Simulation summary

We ran HSE on Na2ZnBe2O4 [Cm, no. 8] and found that its computed band gap is 3.11 eV.

When Y2Se3 [Immm, no. 71] is calculated with r2SCAN+rVV10, the magnetic moment is 0.00 μB/atom.

When Ag2HfGeO5 [Pna21, no. 33] is calculated with r2SCAN+rVV10, the volume is 13.7 Å³/atom.

When Y5AsP3 [Cm] is calculated with HSE, the formation energy is -1.61 eV/atom.

We ran r²SCAN on LaTa2NbN6 [C2/m, no. 12] (ISPIN = 1) and found that its formation energy is -1.32 eV/atom.

We ran r²SCAN on MnNb2N3 [P63/mcm] and found that its density is 7.46 g/cm³, its energy above competing phases is -6 meV/atom, its cohesive energy is 6.18 eV/atom and its states at Fermi level is 0.02 per eV per atom.

We ran r²SCAN on ZrNbO3N [P21, no. 4] and found that its formation energy is -2.81 eV/atom.

When Zn3WO5 [P1] is calculated with r²SCAN, the magnetic moment is 0.00 μB/atom.